First-principles data

C9H18Cl2N6OS [P-1] was studied in HSE06, where its calculated energy band gap equals 3.36 eV.
B2NpPt6 [#191] was studied in r2SCAN, where its Fermi-level density of states equals 0.34 per eV per atom.
Within r2SCAN, FePtRh4 [#123] is found to have an average Fe Bader charge of 0.62 e, an average Rh Bader charge of -0.10 e and an average Pt Bader charge of -0.20 e.
Within r2SCAN, HfReSi2 [#55] is found to have an avg. Bader vol. (Hf) of 13.1 Å^3, an avg. Bader vol. (Re) of 18.5 Å^3 and an avg. Bader vol. (Si) of 15.0 Å^3.
Within r2SCAN, Cr4Si5V2 [#72] is found to have a magnetic moment per atom of 0.48 Bohr magnetons per atom.
Ta3Nb2B6 [Cmmm] was studied in r2SCAN, where its ρλ product along the least favorable axis equals 14.4 ×10⁻¹⁶ Ω m².
Within r2SCAN, Ag2F5In [#62] is found to have a conduction-band density-of-states effective mass of 0.42 m₀, a CB effective density of states at 300 K of 6.8e+18 cm⁻³, an energy separation to the next conduction band of 1.77 eV, a hole effective mass of 8.4 m₀, a density of states effective mass of holes of 15 m₀ and a Nv at 300 K of 1.4e+21 cm⁻³.
Within r2SCAN, Sr2PtGe2 [C2/m] is found to have an average volume per atom of 25.1 Å³ per atom.